Task: estimate the r²SCAN with spin–orbit coupling result for hole-type charge carriers in AgSb(PO4)2 in P-3, #147.
Answer: thermoelectric power at 300 K and a carrier density of 1e+18 cm⁻³ 669 μV K⁻¹, thermoelectric power at 300 K and a carrier density of 1e+19 cm⁻³ 471 μV K⁻¹, thermoelectric power at 300 K and a carrier density of 1e+20 cm⁻³ 276 μV K⁻¹ and thermoelectric power at 300 K and a carrier density of 1e+21 cm⁻³ 108 μV K⁻¹